A surface Zn atom (bonded to 3 O, and to Cl of the adsorbate; 0.9 Å below the adsorbate-free surface's top heavy atom) beside intact adsorbed TaCl5 on amorphous InGaZnO4 with 6.9 OH groups/nm² (adsorbed at an areal density of 0.86/nm²) was studied in r2SCAN+rVV10 (remark: one small patch, and a learned potential made the glass; the surface is metastable, as it has a lower form; at best metastable, as a reacted form is lower; a bond of the surface opens), where its shortest Zn–O bond length equals 1.85 angstrom, its longest Zn-O bond distance equals 2.03 angstrom and its Zn(surface)-Cl(adsorbate) bond distance equals 2.31 angstrom.
A surface Zn atom (bonded to 4 O; 1.3 Å below the adsorbate-free surface's top heavy atom; one of 2 alike) beside intact adsorbed acetic acid on hydroxylated wurtzite ZnO(0001) with a bridging OH density of 5.6 × 10¹⁴ cm⁻² (adsorbed at an areal density of 0.92/nm²) was studied in r2SCAN+rVV10 (remark: the slab has an unscreened polarization field; at best metastable, as a reacted form is lower; a bond of the surface opens), where its shortest Zn–O bond length equals 1.95 angstrom and its longest Zn-O bond distance equals 2.03 angstrom.